DFT results

compound  space group  system  method  remark  result
diamond cubic Si  No. 227  vanadium on a lattice site, charge state -1, 2 unpaired electrons, free-carrier scattering neglected, defect concentration 1 × 10²⁰ cm⁻³  HSE06 (partly with r2SCAN force constants) + T-matrix and Boltzmann transport  the same calculation in r2SCAN missed its lab check on dopants that give free carriers; leaves out scattering by the defect's spin or reorientation; from a small supercell, whose images affect the defect strongly  mean phonon relaxation rate due to defect scattering at 1 THz 0.22 ns⁻¹; mean phonon relaxation rate due to defect scattering at 1.5 THz 1.3 ns⁻¹; mean phonon relaxation rate due to defect scattering at 2 THz 5.3 ns⁻¹; mean phonon relaxation rate due to defect scattering at 3 THz 260 ns⁻¹; mean phonon relaxation rate due to defect scattering at 4 THz 200 ns⁻¹; mean phonon relaxation rate due to defect scattering at 6 THz 110 ns⁻¹
diamond-cubic Ge  Fd-3m  Bi on Ge's site, charge +1, no free-carrier scattering, 1e20 defects/cm³  HSE06 (partly with r2SCAN force constants) + T-matrix and Boltzmann transport  the same calculation in r2SCAN missed its lab check on dopants that give free carriers  mean phonon relaxation rate due to defect scattering at 0.5 THz 0.046 ns⁻¹; mean phonon relaxation rate due to defect scattering at 1 THz 1.3 ns⁻¹; mean phonon relaxation rate due to defect scattering at 1.5 THz 49 ns⁻¹; mean phonon relaxation rate due to defect scattering at 2 THz 64 ns⁻¹; mean phonon relaxation rate due to defect scattering at 3 THz 36 ns⁻¹; mean phonon relaxation rate due to defect scattering at 4 THz 14 ns⁻¹
3C-SiC  -  substitutional Nb on the C site (Nb_C), q = +1, Nb relaxed off-site, no electron–phonon scattering, defect density 1e20 cm⁻³  HSE06 (partly with r2SCAN force constants) + T-matrix and Boltzmann transport  the same calculation in r2SCAN missed its lab check on dopants that give free carriers; the defect's scattering is probably a little low; from a small supercell, whose images affect the defect strongly  mean phonon relaxation rate due to defect scattering at 2 THz 1.3 ns⁻¹; mean phonon relaxation rate due to defect scattering at 3 THz 16 ns⁻¹; mean phonon relaxation rate due to defect scattering at 4 THz 420 ns⁻¹; mean phonon relaxation rate due to defect scattering at 6 THz 170 ns⁻¹; mean phonon relaxation rate due to defect scattering at 8 THz 210 ns⁻¹; mean phonon relaxation rate due to defect scattering at 12 THz 160 ns⁻¹
zinc-blende InAs  F-43m  Ta on In's site, charge +2, no free-carrier scattering, 1e20 defects/cm³  PBEsol (partly with r2SCAN force constants) + T-matrix and Boltzmann transport  the same calculation in r2SCAN missed its lab check on dopants that give free carriers; the defect's scattering is probably a little low; the change in the bonds probably reaches beyond the atoms calculated; from a small supercell, whose images affect the defect strongly; the host's gap nearly or wholly closes in this functional  mean phonon relaxation rate due to defect scattering at 0.5 THz 0.28 ns⁻¹; mean phonon relaxation rate due to defect scattering at 1 THz 17 ns⁻¹; mean phonon relaxation rate due to defect scattering at 1.5 THz 61 ns⁻¹; mean phonon relaxation rate due to defect scattering at 2 THz 48 ns⁻¹